DFT results

r2SCAN meta-GGA gives bulk diffusion of Ag in Cu (remark: this method missed its lab check) an energy of the substitutional Ag above the most stable state of Ag there of 0.00 eV and an energy of the pair of substitutional Ag and a vacancy on Cu sites above the most stable state of Ag there of 1.00 eV.